Crystal; Space group; System; Functional; Remark; Surface energy σ [J/m²]; experimental value
VO2(R); -; (100) slab, 4.5 Å thick film; PET-OMAD-S (machine-learned potential); -; 0.87; -
PtNiGeSi; Pmn21; (100) surface, 7.0 Å film; r2SCAN; doubtful: it includes the strain energy of another functional's geometry; 1.53; -
Co3Si; P63/mmc; (0001) surface, 7.9 Å film; MACE-MPA-0 (machine-learned potential); -; 2.06; -
(010) AlGa2B3N6 surface; Cm, no. 8; 8.6 Å thick film; LDA; doubtful: it includes the strain energy of another functional's geometry; 0.35; -
(010) CrB-type ZrSi surface; -; 14.8 Å thick film; LDA; doubtful: it includes the strain energy of another functional's geometry; 2.39; -
(010) ordered Mo0.75W0.25Si2 surface; Immm, no. 71; 11.7 Å thick film; PBE; doubtful: it includes the strain energy of another functional's geometry; 2.43; -
(10-10) TaV2Nb3N6 surface; P-62m, no. 189; 13.0 Å thick film; PBE; -; 2.71; -
(001) CoFe surface; Imma, no. 74; 11.9 Å thick film; EAM (force field); -; 1.77; -
(0001) hcp Ni surface; -; 14.1 Å thick film; r2SCAN; doubtful: it includes the strain energy of another functional's geometry; 2.05; Ni (Fm-3m): mean surface energy = 2.28 J/m² (crystal-vapor)
(100) CoNi2Si6 surface; I4/mmm, no. 139; 7.6 Å thick film; PET-OMat-S (machine-learned potential); -; 1.38; -
(110) RuIr surface; P4/mmm, no. 123; 7.6 Å thick film; MACE-MPA-0 (machine-learned potential); -; 2.82; -
(11-20) In2GaAlSb4 surface; P3m1, no. 156; 6.7 Å thick film; PBEsol; -; 0.44; -
(001) monoclinic ZrO2 surface; P2_1/c, no. 14; 7.8 Å thick film; PBE; doubtful: it includes the strain energy of another functional's geometry; 1.17; ZrO2 (monoclinic, P21/c): mean surface energy = 3.4 J/m² (surface enthalpy, anhydrous surface, averaged over facets, calorimetry on nanoparticles)
(100) NbWMo surface; Fmm2, no. 42; 4.8 Å thick film; LDA; doubtful: it includes the strain energy of another functional's geometry; 3.77; -
wurtzite InN; P63mc; (11-20) surface, 8.8 Å film; PBE; -; 1.25; -
(100) CoNiB2 surface; C2/m, no. 12; 3.6 Å thick film; PBE; doubtful: it includes the strain energy of another functional's geometry; 2.18; -
(010) ordered Sn0.5Ge0.5S surface; Cm, no. 8; 5.9 Å thick film; LDA; -; 0.51; -
(110) NbWCr2N2 surface; P4mm, no. 99; 6.4 Å thick film; PBE; doubtful; 2.07; -
(100) Pb6S3Se2Te surface; C2/m, no. 12; 6.4 Å thick film; PBE; doubtful: it includes the strain energy of another functional's geometry; 0.47; -
LiFe6Ge4; R-3m; (0001) surface, 12.8 Å film; MACE-MPA-0 (machine-learned potential); -; 1.42; -
(110) Fe3C2 surface; I4/mmm, no. 139; 8.0 Å thick film; SevenNet-l3i5 (machine-learned potential); -; 0.79; -
HfTiS4; Cmmm; (010) surface, 12.6 Å film; PET-MAD-S 1.6 (machine-learned potential); -; 0.36; -
(0001) hcp Rh surface; P6_3/mmc, no. 194; 19.5 Å thick film; rSCAN; doubtful: it includes the strain energy of another functional's geometry; 2.12; -
tistarite (Ti2O3); -; (0001) slab, 7.0 Å thick film; AM05; -; 1.81; -
(010) SnPbSi3CGe4 surface; Cm, no. 8; 3.9 Å thick film; PBE; -; 0.49; -
(110) LaAu surface; Pm-3m, no. 221; 15.8 Å thick film; RPBE; doubtful: it includes the strain energy of another functional's geometry; 0.52; -
(100) ε-Cu3Sb surface; -; 6.4 Å thick film; MACE-MPA-0 (machine-learned potential); -; 0.70; -
(010) ordered Ta0.25Nb0.75O2 surface; Cmmm, no. 65; 7.0 Å thick film; SevenNet-l3i5 (machine-learned potential); -; 0.85; -
(010) NbTiO4 surface; Cmmm, no. 65; 6.8 Å thick film; MACE-MPA-0 (machine-learned potential); -; 0.43; -
(010) CeLaAl2Si2 surface; Imm2, no. 44; 4.3 Å thick film; PBE; -; 1.17; -
LiZn3; P63/mmc; (0001) surface, 4.4 Å film; PBE; -; 0.71; -
(010) FeNiB2 surface; Amm2, no. 38; 4.3 Å thick film; CHGNet 0.3.0 (machine-learned potential); -; 1.70; -